At the rev-vdW-DF2//r2SCAN+rVV10 level, the reaction [CHO2]* + MoCl5 → Cl* + [CHO2]MoCl4 at a full inhibitor layer of HCOOH (bound by HCOOH + OH* → CHO2* + H2O; 4.1 per nm²), less one molecule per cell, on amorphous SiO₂ surface bearing 4.1 OH groups per nm² (in-plane cell area 1.45 nm²) (remark: not checked against measurements; one patch of a glass that a learned potential made; the separated products may be too high; the slab has a lower form) shows an E(separated products) − E(separated reactants) of 0.22 eV.

At the rev-vdW-DF2 level, the reaction TaCl5(g) + 9 SiH2I2(g) → TaSi2(s) + 9/2 SiI4(g) + 5/2 SiCl2(g) + 9 H2(g) (remark: this method missed its lab check, putting depositions too far uphill) shows a reaction energy (electronic) of 1.70 eV, a Gibbs reaction energy at 200 °C, all gases at 1 bar each of -1.34 eV, a Gibbs reaction energy at 300 °C, all gases at 1 bar each of -1.89 eV and a Gibbs reaction energy at 400 °C, all gases at 1 bar each of -2.46 eV.

At the transition-state theory on r2SCAN+rVV10 level, bis(ethylcyclopentadienyl)ruthenium adsorbed on a full inhibitor layer of (dimethylamino)trimethylsilane (bound by SiMe3(NMe2) + H* → SiC3H9* + C2H7N; 3.4 per nm²) on amorphous InGaZnO₄ surface bearing 6.9 OH groups per nm² (in-plane cell area 1.16 nm²) (remark: not checked against measurements; crowded by its periodic images; one patch of a glass that a learned potential made; the slab has a lower form; with estimated vibrations) shows an Arrhenius desorption activation energy of the intact molecule at 250 °C of 0.58 eV, a log10 of the desorption prefactor of the molecularly adsorbed species in s⁻¹ at 250 °C of 18.2, a decadic logarithm of the molecular desorption rate constant in s⁻¹ at 150 °C of 11.3 and a decadic logarithm of the molecular desorption rate constant in s⁻¹ at 250 °C of 12.6.

At the r2SCAN meta-GGA level, an O atom (bonded to 3 In and 1 Ga; 2.97 Å from the defect) at an O vacancy holding one H (charge +1; as H on metal; the missing O was bonded to 3 In and 1 Ga; nearest metals In at 1.9 Å, In at 2.2 Å, In at 2.6 Å, Ga at 2.7 Å and In at 3.8 Å) in amorphous multicomponent oxide with In, Ga and Zn cations in a mole ratio of 3:2:1 (remark: not checked against measurements; a learned potential made the glass; without the cell's charged background, about 0.2 eV higher per unit of positive charge; with the core hole its sign may differ) shows an initial-state O 1s core-level binding energy shift relative to the O average in the defect-free film of -0.27 eV and an initial-state ΔBE(O 1s) vs. the same atom without the defect of -0.03 eV.

At the r2SCAN meta-GGA level, polar orthorhombic (Pca21) ZrO2 with Mn on 9.38% of the cation sites and compensating vacancies on 4.69% of the O sites (stress-free, one quasi-random Zr29Mn3O61 cell) (remark: not checked against measurements; a more distorted form of the stress-free polar phase is lower) shows an a-axis length of 5.238 angstrom, a b-axis lattice constant of 5.096 angstrom and a cell length c of 5.106 angstrom.

At the optB88-vdW//rev-vdW-DF2 level, the formation of surface-bound methylcyclopentadienyl and SiCl₂ from adsorbed cyclo[C(CH₃)(SiCl₂)CHCHCHCH] on the Si termination of PtSi(011) (lattice constants b < a < c) (remark: not checked against measurements) shows a ΔE of reaction with adsorbates at infinite separation of 0.50 eV.

At the PBE0-D3(BJ)//ωB97X-D3(BJ) level, the gas-phase dissociative electron attachment e⁻ + SbCl2(NMe2) → SbCl(NMe2) + Cl⁻ (remark: not checked against measurements) shows a thermodynamic threshold energy at 0 K of -0.02 eV.

At the rev-vdW-DF2 level, the Ta(CH₃)₃Cl₂* + H* -> Ta(CH₃)₂Cl₂* + CH₄* step on the Al-terminated Al₃Ta(110) slab shows a dTS(Ta-C), breaking bond of 2.45 angstrom, a C-H bond length in the transition state (forming bond) of 1.43 angstrom, a magnitude of the TS imaginary frequency with the slab atoms held fixed of 792 cm⁻¹, a net Bader charge on the adsorbate in the activated complex of -1.25 e and a ZPE difference between transition state and initial state of 0.11 eV.

According to r2SCAN meta-GGA, Hf₀.₅Zr₀.₅O₂:Al (Pca2₁, 6.25% cation-site substitution, 1.56% of O sites vacant for charge balance) (biaxially strained (-2%) (111) film, one Hf₁₅Zr₁₅Al₂O₆₃ special quasi-random supercell, monodomain state, direction 1 the long axis and direction 3 the polar axis, with P measured from fluorite) (remark: not checked against measurements; the polar phase is strongly distorted) has an elastic constant C44 of 30 GPa, an elastic constant C55 of 43 GPa and an elastic constant C66 of 54 GPa.

At the r2SCAN-D4//ωB97X-D3(BJ) level, the gas-phase dissociative electron attachment e⁻ + SiH3(iPr) → SiH2(iPr) + H⁻ (remark: not checked against measurements) shows a thermodynamic threshold energy at 0 K of 3.06 eV.

According to r2SCAN + dilute-defect thermodynamics, ZrSi₂ (zirconium disilicide) (space group Cmcm) (Si-rich by 0.2 at.%) (remark: this method missed its lab check on diffusion in compounds) has an effective activation energy of Si vacancy diffusion along the c axis at 300 °C (formation + migration) of 2.02 eV, an Ea = E_f + Em for diffusion along [001] mediated by Zr antisite-vacancy pairs at 300 °C, effective value of 8.64 eV and a c-axis effective activation energy for diffusion mediated by Si interstitials at 300 °C, E_f + Em of 3.33 eV.

According to ωB97X-D3(BJ), gaseous AlH(tBu)⁻ (singlet, anion of: (tert-butyl)hydridoaluminium) has a zero-point energy of 3.392 eV.

At the DFT-LDA level, beryllium-doped tetragonal HfO₂ (space group P42/nmc) with Be on 9.38% of its cation sites and compensating vacancies on 4.69% of its O sites (fully relaxed Hf₂₉Be₃O₆₁ supercell, one special quasi-random structure) (remark: the same calculation in r2SCAN+rVV10 missed its lab check; the polar phase is strongly distorted; a more distorted form of the stress-free polar phase is lower; the tetragonal cell is distorted, and is tetragonal only on average) shows a total energy relative to the ferroelectric orthorhombic phase (Pca21) of -80.4 meV per formula unit.

At the transition-state theory on optB88-vdW//r2SCAN+rVV10 level, the reaction [C4H10O3Si]H* + MoCl5 → [C4H10O3Si]MoCl4* + HCl at a full inhibitor layer of butyltrihydroxysilane (bound by Si(nBu)(OH)3 → SiC4H11O3* + ½ H2; 5.4 per nm²), less one molecule per cell, on W (110), bare (A = 1.48 nm², P = 10 Pa) (remark: not checked against measurements; an unconfirmed saddle; each molecule is taken to wait as the bound ion; the adsorbed precursor is ionized, so this holds only at about one per cell; the reference layer relaxed to a lower form; the separated products may be too high; with estimated vibrations) shows a log10 of the net rate per site in s⁻¹ at 250 °C, ignoring competing reactions of -0.7, a log10 of the net rate per site in s⁻¹ at 400 °C, ignoring competing reactions of 2.0 and a log10 of the net rate per site in s⁻¹ at 550 °C, ignoring competing reactions of 3.5.

According to GGA-PBEsol, the step edge parallel to [11̄1] between (110) terraces of MoSi₂ (moly disilicide) (C11b structure, unreconstructed, one layer high, from the vicinal (2 1 -1) surface with terraces 5.9 Å wide, third lowest-energy edge termination in PBEsol at midway chemical potentials, whose least coordinated atom is Mo with 5 neighbours, with 1 fewer Si atom per period than the crystal and its terraces would have, for the Mo atom with 5 neighbours within 3.13 Å) has an outward relaxation perpendicular to the vicinal surface relative to the bulk-terminated position of -0.16 angstrom, a mean signed deviation of bond lengths from their bulk values of -3.8 % and a centre of gravity of the occupied d states referenced to the Fermi energy of -1.91 eV.

At the HSE06-D3(BJ)//r2SCAN+rVV10 level, the reaction [C4H9S]* + Ru(EtCp)2 → EtCp* + [C4H9S]Ru(EtCp) (Ru(EtCp)2 = bis(ethylcyclopentadienyl)ruthenium) at a full inhibitor layer of butanethiol (bound by BuSH + OH* → C4H9S* + H2O; 3.1 per nm²) on amorphous Ta₂O₅ surface bearing 4.7 OH groups per nm² (in-plane cell area 1.27 nm²) (remark: not checked against measurements; one patch of a glass that a learned potential made; the separated products may be too high; the slab has a lower form) shows an E(separated products) − E(separated reactants) of 1.69 eV.

According to r2SCAN+rVV10, the reaction SiH2I2(g) → SiH2I* + I* (dissociative adsorption) at the two atoms of one dimer (bare Si and bare Si) on otherwise H-covered Si(001)-2×1 (2.36 nm² cell) has a ZPE correction to the adsorption energy of the unreacted adsorbed state of 0.01 eV and a ΔE_ZPE of the product state, referenced to the separated reactants of 0.03 eV.

According to ωB97M-V//ωB97X-D3(BJ), the formation of CoH(tmeda)Cl and BH₂Cl from Co(tmeda)Cl₂ and BH₃ by gas-phase ligand exchange (tmeda: tetramethylethylenediamine) (remark: not checked against measurements) has a heat of reaction ΔH at 298 K of 82.0 kJ/mol, a Gibbs free energy of reaction at 100 °C and 1 bar of 72.3 kJ/mol, a Gibbs free energy of reaction at 200 °C and 1 bar of 69.4 kJ/mol, a Gibbs free energy of reaction at 300 °C and 1 bar of 66.4 kJ/mol and a Gibbs free energy of reaction at 400 °C and 1 bar of 63.3 kJ/mol.

At the r2SCAN+rVV10 level, the (110) 180° DW in the tetragonal phase of KNbO₃ (out-of-plane-polarized, biaxial in-plane strain ε∥ = -2%) shows an avg. K bond length, mid-domain of 2.824 angstrom, an avg. Nb bond length, mid-domain of 2.004 angstrom, a lav(K), domain wall of 2.823 angstrom, a lav(Nb), domain wall of 2.004 angstrom, an average K bond length at the saddle point of domain-wall motion of 2.824 angstrom and an average Nb bond length at the saddle point of domain-wall motion of 2.002 angstrom.

According to r2SCAN meta-GGA, an interstitial Co atom in fluorinated silicate glass (SiOF) containing 7% F (defect charge 0, ensemble average over cells) (remark: the glass is a bond-switching model) has a Bader charge of Co at the start of migration of 0.81 e, a net spin moment at the start of migration of 2.3 Bohr magnetons, a minimum Co–neighbour separation at the beginning of the migration path of 1.81 angstrom and a strain energy of the glass in the initial state of migration of 6.02 eV.

According to GGA-PBEsol, silicon-doped wurtzite AlN (6.25% of the cation sites) with 2.08% compensating cation vacancies ((0001) film, -3% biaxial strain, one Al₄₄Si₃N₄₈ SQS, single-domain) (remark: not checked against measurements) has an elastic constant C11 of 420 GPa, an elastic constant C12 of 175 GPa, an elastic constant C13 of 108 GPa, an elastic constant C33 of 427 GPa and an elastic constant C44 of 94 GPa.

According to r2SCAN + transition-state theory with r2SCAN vibrations, a single Ru adatom on the hcp Ru (101̄1) surface (most stable termination, unreconstructed) (remark: this method missed its lab check; uses lower magnetic states in which it wasn't relaxed) has a log10 of the [010]-direction defect diffusion coefficient in cm²/s at 300 °C of -11.9, a lg(δD) for surface mass transport along [010], δD in cm³/s, T = 100 °C of -34.2, a lg(δD) for surface mass transport along [010], δD in cm³/s, T = 300 °C of -25.7 and a lg(δD) for surface mass transport along [010], δD in cm³/s, T = 400 °C of -23.3.

According to LAK + defect scattering theory, interstitial La in Al2La (space group Fd-3m) (having pushed one Al off its site) (remark: not checked against measurements; less reliable, as a host atom has left its site) has a Δρ0/c in the dilute limit of 83.9 μΩ cm per at.%.

According to r2SCAN meta-GGA, palladium substituting for zirconium in ZrO₂ (zirconium(IV) oxide) (space group P4₂/nmc) has a minimum Pd–O interatomic distance in charge state +6 of 1.89 angstrom, an off-center distance of the Pd dopant, charge state +6 of 0.76 angstrom, a minimum Pd–O interatomic distance in charge state +3 of 1.94 angstrom, an off-center distance of the Pd dopant, charge state +3 of 0.28 angstrom, a minimum Pd–O interatomic distance in charge state +2 of 1.93 angstrom and an off-center distance of the Pd dopant, charge state +2 of 0.27 angstrom.